Calculated properties

1. Mo2Pt3Ag3 (space group Amm2): r2SCAN+SOC ΔEf 0.2 eV atom⁻¹
2. Ni4Ag (space group R-3m): EAM (force field) mean atomic volume 12 Å³ per atom
3. HfAuCu4 (space group F-43m): LDA mean atomic volume 13 Å³ per atom
4. Cs2SrF4 (space group I4/mmm): DSH calculated smallest valence-to-conduction band gap at the same k-point 11.39 eV
5. Al3P2As (space group P-4m2): PBEsol lowest zone-centre optic mode frequency (negative when imaginary) 75.01 cm^-1
6. cesium dibromoiodide (space group R-3m): PBEsol+D4 bulk elastic modulus 13 GPa
7. TaHfMoS6 (space group P3m1): rVV10 bulk elastic modulus 52 GPa
8. Cu3TaS2Te2 (space group Cmm2): HISS+SOC calculated smallest valence-to-conduction band gap at the same k-point 2.687 eV
9. MgAl2Te4 (space group P-42m): PBEsol ΔEf -0.5 eV atom⁻¹
10. SrCa2LaRh (space group P4/mmm): PET-OMat-S (machine-learned potential) mean atomic volume 37 Å³ per atom
11. cubic double perovskite strontium aluminum tantalate, (110) in-plane biaxial strain of +3%, no out-of-plane cell relaxation: r2SCAN low-frequency dielectric constant 36; vs measured: unstrained Sr2AlTaO6 (Fm-3m): static permittivity 12
12. CdZn2SeTe2 (space group P2), uniaxial strain ∥ [010]: -1.2%: LDA lowest zone-centre optic mode frequency (negative when imaginary) 18.88 cm^-1
13. Ta2WMo (space group P4mm): EAM (force field) lowest zone-centre optic mode frequency (negative when imaginary) 111.4 cm^-1
14. CaGa2Si2 (space group P-3m1), fixed LaGa2Si2 cell: r2SCAN+rVV10 D(E) averaged from about 0.2 eV below to about 0.2 eV above EF 0.274 states/eV per atom
15. V2WMo (space group Fm-3m), at a pressure of 3 GPa: HSEsol calculated bandgap 0.0 eV
16. InAl2P3 (space group Imm2), under biaxial strain of +1.2% in the (001) plane: GFN1-xTB (tight binding) mean atomic volume 23 Å³ per atom
17. In3AlAs2Sb2 (space group Pmm2): HSE06 calculated smallest valence-to-conduction band gap at the same k-point 0.401 eV
18. MgZn2S2Se (space group P3m1): GW (G0W0@HSE06) calculated bandgap 3.5 eV
19. Ca4Cu2SbAsBi2 (space group Cm): PET-MAD-S 1.6 (machine-learned potential) isotropic shear modulus μ (Hill approximation) 21.21 GPa, VRH Young's modulus 54.31 GPa, Poisson's ratio νH in the Hill approximation 0.281, polycrystalline P-wave velocity 3.510 km s⁻¹, transverse wave speed cT in a polycrystalline solid 1.938 km s⁻¹, ΘD (elastic) 215.6 K
20. BaCa3Al8 (space group P3m1): PBEsol bulk elastic modulus 54 GPa
21. Hf2VN3 (space group Immm): r2SCAN (remark: doubtful: two programs disagree under PBEsol) crystal density 11.28 g cm⁻³
22. Ti4InGeN2 (space group P-6m2): PBEsol ΔEf -1.3 eV atom⁻¹
23. CaAuAgSiGe (space group C2221): HSE06 D(E) averaged from about 0.4 eV below to about 0.4 eV above EF 0.248 states/eV per atom, mixing energy relative to CaAuAgGe2 and CaAuAgSi2 in the I-4m2 structure 0.500 meV/atom
24. Zn4Si (space group I4/m): MACE-MPA-0 (machine-learned potential) mean atomic volume 16 Å³ per atom